We ran DFT-LDA on wurtzite AlN with 16.7% B on the cation sublattice ((0001) film at -1% biaxial strain, one quasi-random Al40B8N48 cell, single domain) (remark: not checked against measurements) and found that its C11 is 453 GPa, its C12 is 169 GPa, its C13 is 125 GPa, its C33 is 423 GPa and its C44 is 124 GPa. We ran B2GP-PLYP-D3(BJ)//ωB97X-D3(BJ) on the gas-phase dissociative electron attachment e⁻ + GeH3(OtBu) → GeH3⁻ + OtBu (remark: not checked against measurements) and found that its thermochemical onset at 0 K is 2.30 eV. When a single Cu adatom on TiN(111), with a full layer of O in the places of the next N is calculated with transition-state theory on r2SCAN+rVV10 (remark: this method missed its lab check on barriers; an idealized termination), the adatom hop rate per path along the easy diffusion direction at 25 °C is 6.8e+09 s⁻¹, the adatom hop rate per path along the easy diffusion direction at 100 °C is 2.2e+10 s⁻¹ and the adatom hop rate per path along the easy diffusion direction at 250 °C is 8.1e+10 s⁻¹. We ran ωB97M-V/SMD//B3LYP-D4 with no outer waters and a literature proton hydration energy on the aqueous equilibrium [Ru(NH3)4(H2O)2]³⁺ ⇌ [Ru(NH3)4(OH)(H2O)]²⁺ + H⁺ (remark: this method missed its lab check; the method's mean absolute error on like measurements is 4.1 log units) and found that its acid dissociation exponent at 25 °C is -1.8 and its standard reaction Gibbs energy at 25 °C is -10.3 kJ mol⁻¹. We ran r2SCAN+rVV10 on the H-WSTe/MoSe2 heterobilayer with AbA CaC stacking (top layer S-W-Te from the bottom up) (sites lettered from the bottom, anions in capitals, strained to a common lattice) (remark: not checked against measurements) and found that its total energy minus that of the AbA BcB stacking sequence is 5.06 meV per unit cell, its interlayer distance between facing atomic planes is 3.162 angstrom, its out-of-plane potential difference (top minus bottom, in vacuum) is 1498.8 mV, its ω_shear (rigid layers) is 15.0 cm-1, its LB mode frequency (rigid-layer approximation) is 27.4 cm-1 and its bottom-to-top interlayer electron transfer Δn is -0.63 ×10¹² cm⁻². We ran DD-RSH-CAM on Al-site Ge (GeAl) in InAl7N8 (Cm) (an ordered alloy, on the 4b site with 4 N neighbours at a mean 1.89 Å) (remark: this charge state isn't settled) and found that its shortest Ge–N bond length, q = +1 is 1.84 angstrom, its germanium displacement from the lattice site in the +1 charge state is 0.00 angstrom, its shortest Ge–N bond length, q = -1 is 1.94 angstrom and its germanium displacement from the lattice site in the -1 charge state is 0.04 angstrom. When Co on the Al site at the coincidence interface between CoAl(110) and Si-terminated 3C-SiC(111) (substituting on the most compressed Al site, one antisite atom per 0.90 nm², matched at 8:11 surface cells, rotated by 12.4°, SiC strained by 3.1% and -3.3%) is calculated with r2SCAN meta-GGA (remark: not checked against measurements; an idealized interface, with no sites tried inside the SiC; the host has moments that may be an artifact; the interface was relaxed in a higher electronic state), the segregation energy relative to a substitutional site in bulk CoAl (negative = favorable segregation) is -0.34 eV. We ran r2SCAN + T-matrix and Boltzmann transport on N-site P (PN) in indium nitride (neutral, averaged over directions) (remark: this method missed its lab check) and found that its n_defect for a 10% reduction in κ_L at room temperature is 1.1e+19 cm^-3 and its n_defect for a 50% reduction in κ_L at room temperature is 1.7e+20 cm^-3. We ran DFT-LDA on tetragonal (P42/nmc) ZrO2 with Li on 6.25% of the cation sites and compensating vacancies on 4.69% of the O sites (stress-free, one quasi-random Zr30Li2O61 cell) (remark: the same calculation in r2SCAN+rVV10 missed its lab check; the tetragonal cell has distorted in this method) and found that its E − E_mono is -23.6 meV per formula unit. We ran r2SCAN meta-GGA on polar orthorhombic (Pca21) HfO2 with Ca on 3.12% of the cation sites and compensating vacancies on 1.56% of the O sites (clamped to the polar phase's (111) plane at -3% biaxial strain, in its own lowest orientation, one quasi-random Hf31CaO63 cell) (remark: not checked against measurements) and found that its energy difference from the polar Pca2_1 film, E − E_film(Pca2_1) is -0.5 meV per formula unit. When the Cl2 + Ga(OH)2(PH2)(H2O) reaction yielding PH2Cl + GaCl(OH)2(H2O) in water (undissociated molecules at 1 mol/L in pure water, no explicit solvent) is calculated with DLPNO-CCSD(T)/CBS//B3LYP-D4 plus ωB97M-V/SMD solvation (remark: checked against only a few measurements), the G(products) − G(reactants) at 25 °C is -267.2 kJ mol⁻¹. When Ir(acac)(CO)2 adsorbed on Ir(111) precovered with 7.4 Si per nm² (1.61 nm² cell, acac: acetylacetonate) is calculated with rev-vdW-DF2 (remark: this method missed its lab check on clean surfaces), the E_ads (negative if bound) is -2.05 eV and the change in adsorption energy relative to the clean surface (positive = weaker binding) is 0.94 eV.